DFT results

When an O atom (bonded to 3 In and 1 Ga at 1.83 to 2.65 Å) in amorphous In-Ga-Zn-O (In:Ga:Zn = 5:1:6) (defect-free, quenched sample 5) is calculated with HSE06 on r2SCAN geometries (remark: such values missed their lab check; a learned potential made the glass), the quadrupole coupling C_Q of ¹⁷O is 3.70 MHz.
When an O atom (bonded to 1 In and 2 Ga; 3.01 Å from the defect) at interstitial H (charge +1; as a hydroxyl; nearest metals In at 2.5 Å, In at 2.6 Å, Ga at 2.6 Å, In at 3.0 Å and In at 3.3 Å) in indium gallium oxide (amorphous, 2 In per 1 Ga) is calculated with LAK on r2SCAN geometries (remark: such values missed their lab check; a learned potential made the glass), the quadrupole coupling C_Q of ¹⁷O is 4.53 MHz.
We ran HSE06 on r2SCAN geometries on an O atom (bonded to 3 Ga; 3.02 Å from the defect) at an O vacancy with two H 3.5 and 4.1 Å away (charge 0; as two H on metals; the missing O was bonded to 1 In and 2 Ga; the metals nearest to the vacant site are Ga at 2.0 Å, In at 2.0 Å, Ga at 2.3 Å, In at 3.0 Å and In at 3.5 Å) in indium gallium oxide (amorphous, 1 In per 2 Ga) (remark: such values missed their lab check; a learned potential made the glass) and found that its quadrupole coupling C_Q of ¹⁷O is 5.57 MHz.
When an O atom (bonded to 2 Ga and 1 Zn; 3.75 Å from the defect) at an O vacancy holding one H (charge +1; as H on metal; the missing O was bonded to 1 In and 2 Ga; nearest metals Ga at 2.0 Å, In at 2.1 Å, Ga at 2.2 Å, Ga at 3.1 Å and In at 3.6 Å) in amorphous In-Ga-Zn-O (In:Ga:Zn = 1:4:1) is calculated with r2SCAN (remark: such values missed their lab check; a learned potential made the glass), the quadrupole coupling C_Q of ¹⁷O is 5.97 MHz and the field-gradient asymmetry η is 0.77.
When an O atom (bonded to 1 In and 2 Ga at 1.83 to 2.14 Å) in amorphous In-Ga oxide (In:Ga = 1:1) (defect-free, quenched sample 5) is calculated with HSE06 on r2SCAN geometries (remark: such values missed their lab check; a learned potential made the glass), the quadrupole coupling C_Q of ¹⁷O is 5.72 MHz.
We ran r2SCAN on an O atom (bonded to 3 Ga; 2.46 Å from the defect) at interstitial H (charge -1; as a hydroxyl; nearest metals Ga at 2.4 Å, Ga at 2.5 Å, Ga at 2.5 Å, Ga at 2.7 Å and Ga at 2.8 Å) in amorphous In-Ga oxide (In:Ga = 1:5) (remark: such values missed their lab check; a learned potential made the glass; metals trap two of the electrons, and in HSE06 such forms are almost never as stable as charge +1) and found that its quadrupole coupling C_Q of ¹⁷O is 4.01 MHz and its field-gradient asymmetry η is 0.51.
When an O atom (bonded to 2 In and 1 Zn; 3.59 Å from the defect) at an O vacancy with one H 2.6 Å away (charge -1; as H on metal; the missing O was bonded to 2 In and 2 Zn; the metals nearest to the vacant site are In at 1.6 Å, In at 2.0 Å, Zn at 2.2 Å, Zn at 2.3 Å and Ga at 3.4 Å) in InGaZnO$_4$ (amorphous, low density, 5.24 g/cm³) is calculated with HSE06 on r2SCAN geometries (remark: such values missed their lab check; a learned potential made the glass; metals trap two of the electrons, and in HSE06 such forms are almost never as stable as charge +1), the quadrupole coupling C_Q of ¹⁷O is 5.01 MHz.
When an O atom (bonded to 2 In and 1 Zn; 3.81 Å from the defect) at an O vacancy holding one H (charge +1; as H on metal; the missing O was bonded to 4 In; nearest metals In at 2.1 Å, In at 2.2 Å, In at 2.4 Å, In at 2.7 Å and Zn at 3.0 Å) in amorphous In-Ga-Zn-O (In:Ga:Zn = 2:1:3) is calculated with LAK on r2SCAN geometries (remark: such values missed their lab check; a learned potential made the glass), the quadrupole coupling C_Q of ¹⁷O is 4.38 MHz.